the gas-phase dissociative ionization e⁻ + AlH(NMe2) → Al(NMe2) + H⁺ + 2 e⁻ by ωB97M-V//ωB97X-D3(BJ) (remark: not checked against measurements) → reaction threshold energy from thermochemistry at 0 K 15.07 eV
gas-phase dissociative electron attachment e⁻ + ZnMe(iPr) → ZnMe + iPr⁻ by CCSD(T)//ωB97X-D3(BJ) (remark: not checked against measurements) → reaction threshold energy from thermochemistry at 0 K 3.07 eV
gas-phase dissociative ionization e⁻ + WO2H(OiPr) → WO2H + OiPr⁺ (rearranged) + 2 e⁻ by r2SCAN-D4//ωB97X-D3(BJ) (remark: not checked against measurements) → reaction threshold energy from thermochemistry at 0 K 10.74 eV
gas-phase dissociative electron attachment e⁻ + SiMe3(NHtBu) → SiMe3⁻ + NHtBu by B2GP-PLYP-D3(BJ)//ωB97X-D3(BJ) (remark: not checked against measurements) → reaction threshold energy from thermochemistry at 0 K 3.57 eV